InAu2SnBi (C2/m, No. 12) was studied in r2SCAN, where its average DOS within approximately ±0.2 eV of the Fermi level equals 0.395 states/eV per atom.
Within HISS, a (100)-oriented surface of Fe2PdAl2B2 (Cmmm, No. 65) (film thickness 4.3 Å) is found to have an average DOS within approximately ±0.2 eV of the Fermi level of 0.239 states/eV per atom, a spin polarization around the Fermi energy of 22.36 % and a largest on-site spin moment of 2.788 μB.
Within r2SCAN+SOC, Mg3Pd2Ag3 (P-62m, No. 189) is found to have an average DOS within approximately ±0.2 eV of the Fermi level of 0.326 states/eV per atom.
A (100)-oriented surface of Sr2Pd2Bi3 (C2/m, No. 12) (film thickness 15.9 Å) was studied in r2SCAN+SOC, where its average DOS within approximately ±0.2 eV of the Fermi level equals 0.384 states/eV per atom.
Co8Au (I4/mmm, No. 139) was studied in PBEsol, where its average DOS within approximately ±0.2 eV of the Fermi level equals 1.003 states/eV per atom, its spin polarization around the Fermi energy equals -68.30 %, its Hill-averaged shear modulus G_H equals 106.6 GPa, its polycrystalline Young's modulus (Hill) equals 276.4 GPa, its elastic stiffness coefficient c11 equals 381.0 GPa and its elastic stiffness coefficient c12 equals 113.4 GPa.
Within r2SCAN, Sc5As4S (I4/m, No. 87) is found to have an average DOS within approximately ±0.2 eV of the Fermi level of 0.205 states/eV per atom.
A (110) slab of Hf2NbGa (around 7 angstroms thick, outermost gallium swapped out for zinc) was studied in LDA (remark: doubtful), where its average DOS within approximately ±0.2 eV of the Fermi level equals 0.938 states/eV per atom.
Within HSE06, PdIn2 (Fm-3m) is found to have an average DOS within approximately ±0.2 eV of the Fermi level of 0.323 states/eV per atom and an average electron speed at the Fermi level of 13.74 10⁵ m/s.
A (10-10)-oriented surface of Pt2Si3 (P6_3/mmc, No. 194) (film thickness 6.8 Å) was studied in SG4, where its average DOS within approximately ±0.2 eV of the Fermi level equals 0.580 states/eV per atom.
Within r2SCAN+SOC, a (101)-oriented surface of HfTa2Ge2 (P4/mbm, No. 127) (film thickness 12.5 Å) is found to have an average DOS within approximately ±0.2 eV of the Fermi level of 0.413 states/eV per atom.
A (101) slab of Ti3MoCo2 (~9 Å slab cut parallel to {310} of the cubic parent structure, with Rh occupying the outermost Co sites) was studied in HSE06, where its average DOS within approximately ±0.2 eV of the Fermi level equals 0.448 states/eV per atom, its spin polarization around the Fermi energy equals 44.71 % and its largest on-site spin moment equals 1.675 μB.
Within HSE06, a (001) slab of ScGaAl (film thickness ~8 Å, plane indexed on the ordered lattice, In replacing the outermost Ga atoms) is found to have an average DOS within approximately ±0.2 eV of the Fermi level of 0.389 states/eV per atom.
A (100)-oriented surface of MgTiIrPt (I-4m2, No. 119) (film thickness 6.2 Å) was studied in r2SCAN+SOC, where its average DOS within approximately ±0.2 eV of the Fermi level equals 0.694 states/eV per atom.
A (11-20)-oriented surface of Co (P6/mmm, No. 191) (film thickness 9.7 Å) was studied in HSE06 (remark: doubtful: the cells may be in different spin or electronic states, so their differences needn't come from the stated change), where its average DOS within approximately ±0.2 eV of the Fermi level equals 0.229 states/eV per atom and its spin polarization around the Fermi energy equals -4.01 %.
A (100)-oriented surface of Cu3Ge (I4/mmm, No. 139) (film thickness 3.7 Å) was studied in LDA, where its average DOS within approximately ±0.2 eV of the Fermi level equals 0.356 states/eV per atom.
A (110)-oriented surface of TaW5Mo4 (P4/mmm, No. 123) (film thickness 6.7 Å) was studied in rev-vdW-DF2, where its average DOS within approximately ±0.2 eV of the Fermi level equals 0.997 states/eV per atom.